Computed values

When Fe4Co3Pt [P4/mmm, #123] (+2% biaxial strain in the (100) plane) is calculated with PBE, the average volume per atom is 12.3 Å3/atom.